homogeneous gas-phase silylation step HfI₄ + Si₂Cl₆ → Hf(SiCl₃)I₃ + SiCl₃I | r2SCAN-D4//ωB97X-D3(BJ) (remark: not checked against measurements) | activation enthalpy at 298 K relative to the separated reactants on the singlet surface 202.6 kJ mol⁻¹
gas-phase formation of SiF₃N(CH₃)₂ and HF from SiF₄ and HN(CH₃)₂ by protonolysis | PBE0-D3(BJ)//ωB97X-D3(BJ) (remark: the same calculation in ωB97M-V missed its lab check on activation energies) | activation enthalpy at 298 K relative to the separated reactants on the singlet surface 75.3 kJ mol⁻¹
gas-phase formation of Pt(NH₂NH)(CH₃)(CO)₂ and CH₄ from Pt(CH₃)₂(CO)₂ and N₂H₄ by protonolysis | r2SCAN-D4//ωB97X-D3(BJ) (remark: the same calculation in ωB97M-V missed its lab check on activation energies) | activation enthalpy at 298 K relative to the separated reactants on the singlet surface 147.7 kJ mol⁻¹
vapor-phase oxidative addition (OA) step Pt(CH₃)₂(CO)₂ + GeH₄ → PtH(GeH₃)(CH₃)₂(CO)₂ | ωB97M-V//ωB97X-D3(BJ) (remark: this method missed its lab check on activation energies) | activation enthalpy at 298 K relative to the separated reactants on the singlet surface 81.9 kJ mol⁻¹
the gas-phase protolysis Al(CH3O)(CH3)2 + CH3OH → Al(CH3O)2(CH3) + CH4 | ωB97M-V//ωB97X-D3(BJ) (remark: this method missed its lab check on activation energies) | activation enthalpy at 298 K relative to the separated reactants on the singlet surface -14.5 kJ mol⁻¹
homogeneous gas reaction in which TaH(CH₃)₃Cl and SiH₄ swap ligands to yield TaH₂(CH₃)₃ and SiH₃Cl | PBE0-D3(BJ)//ωB97X-D3(BJ) (remark: not checked against measurements; the saddle lies below the separated products) | activation enthalpy at 298 K relative to the separated reactants on the singlet surface 74.4 kJ mol⁻¹
gas-phase reaction HfCp2Cl2 + SiH(OSiH3)3 → HfHCpCl2 + Si(OSiH3)3(cyclo[CHCHCHCHCH]), second reactant: a molecular model of a hydride; surface modeled: silica | ωB97M-V//ωB97X-D3(BJ) (remark: not checked against measurements) | activation enthalpy at 298 K relative to the separated reactants on the singlet surface 159.8 kJ mol⁻¹
the gas-phase protolysis RuF5 + (CH3)3CNH2 → Ru((CH3)3CNH)F4 + HF | PW6B95-D3(BJ)//ωB97X-D3(BJ) (remark: the same calculation in ωB97M-V missed its lab check on activation energies) | 298 K activation enthalpy along the spin-quartet route from the free reactants -98.6 kJ mol⁻¹
gas-phase formation of Al(C₂H₅)₂Br and C₂H₆ from Al(C₂H₅)₃ and HBr by protonolysis | PW6B95-D3(BJ)//ωB97X-D3(BJ) (remark: the same calculation in ωB97M-V missed its lab check on activation energies) | activation enthalpy at 298 K relative to the separated reactants on the singlet surface -14.4 kJ mol⁻¹
gas-phase formation of Mo(CH₃O)Br₃ and HBr from MoBr₄ and CH₃OH by protonolysis | r2SCAN-D4//ωB97X-D3(BJ) (remark: the same calculation in ωB97M-V missed its lab check on activation energies; the saddle lies below the separated products) | activation enthalpy at 298 K relative to the separated reactants on the triplet surface 2.5 kJ mol⁻¹
homogeneous gas-phase silylation step CoCl₂ + Si₂H₆ → Co(SiH₃)Cl + SiH₃Cl | r2SCAN-D4//ωB97X-D3(BJ) (remark: not checked against measurements; the saddle lies below the separated products) | 298 K activation enthalpy along the spin-quartet route from the free reactants 41.9 kJ mol⁻¹
gas-phase ligand exchange between Sb(N(CH₃)₂)3 and Al(CH₃)₃ yielding Sb(N(CH₃)₂)2(CH₃) and Al(N(CH₃)₂)(CH₃)₂ | r2SCAN-D4//ωB97X-D3(BJ) (remark: not checked against measurements) | activation enthalpy at 298 K relative to the separated reactants on the singlet surface -24.8 kJ mol⁻¹